Computed values

Calculations on a gallium substitutional on silicon ($\mathrm{Ga_{Si}}$) in thortveitite-type indium pyrosilicate (1 in 8) with r2SCAN+rVV10 yield a ΔE$_{sub}$ of 5.96 eV. With PET-OMAD-S (machine-learned potential), we obtain for the (100) surface of CaRuRhC2 (space group I-4m2) (14.8 Å film) a specific surface energy of 1.54 J/m^2. With DFT (PBEsol), we obtain for the (10-10) surface of Ba2SrAu6 (space group P6/mmm) (7.1 Å film) a specific surface energy of 0.77 J/m^2. With DFT (PBEsol), we obtain for tetragonal Mg$_{2}$Sn$_{2}$Sr (space group P4/nmm, tetragonal) a density of states N(E) averaged over approximately E$_{F}$ ± 0.2 eV of 0.183 states/eV per atom. Calculations on a niobium substitutional on tantalum ($\mathrm{Nb_{Ta}}$) (site 1 of 2) in hexagonal AlB$_{10}$Ta$_{4}$ (space group P6/mmm, hexagonal) (25% Nb) with r2SCAN meta-GGA yield a density of states N(E) averaged over approximately E$_{F}$ ± 0.4 eV of 0.245 states/eV per atom. With r2SCAN+SOC, we obtain for cubic AlAuTi(1 1 0) (space group F$\bar{4}$3m, cubic) (12.8 Å film) (remark: doubtful: it includes the strain energy of another functional's geometry) a specific surface energy of 1.97 J/m^2. Calculations on a silver substitutional on germanium ($\mathrm{Ag_{Ge}}$) in orthorhombic copper germanium sulphide (space group Imm2, orthorhombic) (1 in 5) with r2SCAN meta-GGA yield a unit-cell parameter a of 3.729 Å, a cell parameter along the b axis of 11.13 Å, a cell length c of 5.330 Å, an average nearest-neighbor distance at the 4-coordinate dopant site of 2.466 Å and a change in average atomic volume of 0.713 %. With r2SCAN meta-GGA, we obtain for a zinc substitutional on germanium ($\mathrm{Zn_{Ge}}$) in monoclinic copper germanium telluride (space group Cm, monoclinic) (1 in 5) a density of states N(E) averaged over approximately E$_{F}$ ± 0.4 eV of 0.284 states/eV per atom. Calculations on rhombohedral CuFeO$_{3}$ (space group R$\bar{3}$, rhombohedral) with DFT (PBEsol) (remark: not the ground state; doubtful: the moment doesn't fit the electron count, so bands are partly filled on this k-mesh) yield a largest local magnetic moment (spin contribution) of 1.800 Bohr magnetons. With rVV10, we obtain for TaW3Se6Te2 (space group P3m1) a density of states N(E) averaged over approximately E$_{F}$ ± 0.4 eV of 0.251 states/eV per atom. Calculations on P substituting for Te in AgBiTe2 (space group R-3m) (1 in 14) with DFT (PBEsol) yield a density of states N(E) averaged over approximately E$_{F}$ ± 0.4 eV of 0.312 states/eV per atom. Calculations on cubic BNbO$_{4}$(1 1 0) (space group F$\bar{4}$3m, cubic) (5.4 Å film) with HISS+SOC yield a computed smallest valence-to-conduction band gap at the same k-point of 2.003 eV. Calculations on a nanosheet of alpha-dibismuth tritelluride (1 layer) with r2SCAN+rVV10 yield a computed smallest valence-to-conduction band gap at the same k-point of 1.517 eV. In the lab, bulk Bi2Te3 (R-3m) shows a smallest direct gap of 0.18 eV. With r2SCAN+rVV10, we obtain for monoclinic Mo$_{4}$SSe$_{4}$Te$_{3}$ (space group Cm, monoclinic) a computed largest energy gap near the Fermi level of 0.564 eV and a computed energy of the lowest unoccupied state relative to the highest occupied state of 0.564 eV. Calculations on a scandium substitutional on zirconium ($\mathrm{Sc_{Zr}}$) in 1T-zirconium(IV) telluride (1 in 9) with OFR2 yield a density of states N(E) averaged over approximately E$_{F}$ ± 0.4 eV of 0.246 states/eV per atom. With DFT (PBEsol), we obtain for tetragonal Hf$_{4}$Ru$_{5}$Y(1 0 1) (space group P4/mmm, tetragonal) (12.7 Å film) a specific surface energy of 2.78 J/m^2. Calculations on a neutral zinc-site vacancy ($\mathrm{V_{Zn}}$) (site 3 of 4) in rhombohedral Cd$_{3}$O$_{7}$Zn$_{4}$ (space group R3m, rhombohedral) (42-atom cell) with GAM yield a M$_{tot}$ per cell of 1.995 Bohr magnetons and a largest local magnetic moment (spin contribution) of 0.347 Bohr magnetons. Calculations on Au substituting for Mg in Mg2C3 (space group C2/m) (1 in 16) with r2SCAN meta-GGA yield a unit-cell parameter a of 4.725 Å, a cell parameter along the b axis of 4.655 Å, a cell length c of 5.192 Å, an average nearest-neighbor distance at the 6-coordinate dopant site of 2.426 Å and a change in average atomic volume of 1.361 %. With BEEF-vdW, we obtain for an arsenic substitutional on phosphorus ($\mathrm{As_{P}}$) in monoclinic trimolybdenum phosphide (space group C2, monoclinic) (1 in 8) (remark: doubtful: it includes the strain energy of another functional's geometry) a ΔE$_{sub}$ of 1.41 eV. Calculations on Pb substituting for Si (4-fold site) in Ca2Ni4AlSi3 (space group C222) (1 in 9) with r2SCAN+SOC yield a ΔE$_{sub}$ of 1.41 eV. Calculations on hexagonal CuMoNi(11$\bar{2}$0) (space group P$\bar{6}$m2, hexagonal) (6.1 Å film) with r2SCAN meta-GGA yield a computed electronic band gap of 0.00 eV. Calculations on a hafnium substitutional on calcium ($\mathrm{Hf_{Ca}}$) in tetragonal Bi$_{2}$CaPd$_{4}$ (space group P4$_{2}$/mnm, tetragonal) (1 in 4) with r2SCAN-L yield a density of states N(E) averaged over approximately E$_{F}$ ± 0.4 eV of 0.523 states/eV per atom. Calculations on a gold substitutional on cobalt ($\mathrm{Au_{Co}}$) in trigonal AlCo$_{2}$Si$_{2}$ (space group P$\bar{3}$m1, trigonal) (1 in 12) with r2SCAN meta-GGA yield a ΔE$_{sub}$ of 1.80 eV. With HSE06 hybrid DFT, we obtain for In2Al2BP5 (space group Cm) a computed electronic band gap of 1.46 eV. Calculations on a calcium substitutional on bismuth ($\mathrm{Ca_{Bi}}$) in rhombohedral Bi$_{2}$GeTe$_{4}$ (space group R$\bar{3}$m, rhombohedral) (25% Ca) with LAK yield a computed largest energy gap near the Fermi level of 0.670 eV and a computed energy of the lowest unoccupied state relative to the highest occupied state of 0.000 eV. Experimentally, undoped Bi2GeTe4 (R-3m) has a band gap of 0.2 eV (0 K). With DFT-LDA, we obtain for tetragonal AgIn$_{5}$Sb(1 0 0) (space group I4mm, tetragonal) (8.2 Å film) (remark: doubtful: it includes the strain energy of another functional's geometry) a specific surface energy of 0.58 J/m^2. With DFT (PBEsol), we obtain for tetragonal BaPRu (space group P4/nmm, tetragonal) (remark: without LO-TO splitting) a highest optical phonon frequency at Γ of 370 1/cm. Calculations on tetragonal Hf$_{3}$Mn$_{2}$Pd(1 0 1) (space group P4/mmm, tetragonal) (9.0 Å film) with r2SCAN meta-GGA yield a density of states N(E) averaged over approximately E$_{F}$ ± 0.2 eV of 0.605 states/eV per atom, a spin polarization P close to the Fermi level of -6.74 % and a largest local magnetic moment (spin contribution) of 4.312 Bohr magnetons. Calculations on orthorhombic AuGa$_{2}$InLa (space group Imm2, orthorhombic) with N12 yield a density of states N(E) averaged over approximately E$_{F}$ ± 0.2 eV of 0.293 states/eV per atom. With PET-OMat-S (machine-learned potential), we obtain for HfZrTi6N8 (space group Fmmm) a heat of formation of -1.76 eV atom⁻¹. Calculations on Cl substituting for Se (site 1 of 3) in MgCu2SiSe4 (space group Pmn21) (1 in 16) with B3LYP yield a computed largest energy gap near the Fermi level of 1.385 eV, a computed energy of the lowest unoccupied state relative to the highest occupied state of 1.385 eV, a M$_{tot}$ per cell of 1 Bohr magnetons and a largest local magnetic moment (spin contribution) of 0.285 Bohr magnetons. Calculations on a neutral S vacancy (site 3 of 3) in Zn6S5Se (space group C222) (24-atom cell, from the pure elements) with N12 (remark: doubtful: it includes the strain energy of another functional's geometry) yield a defect formation energy of 3.75 eV.